{"formula": "amorphous In-Ga-Zn-O (In:Ga:Zn = 5:1:3)", "case": "In atom (neighbours O at 2.04, 2.12, 2.23 and 2.28 Å; H at 1.86 Å; nearest metal Zn at 3.09 Å; 1.86 Å from the defect) at an O vacancy holding two H (charge 0; as two H on metals; the missing O was bonded to 3 In and 1 Zn; nearest metals In at 1.9 Å, In at 2.5 Å, In at 2.5 Å, Zn at 2.6 Å and In at 3.6 Å)", "xc": "HSE06 on r²SCAN geometries", "remark": "such values missed their lab check, which had only other elements; a learned potential made the glass", "¹¹⁵In nuclear quadrupole coupling constant (C_Q) [MHz]": -266, "electric field gradient asymmetry parameter": 0.30}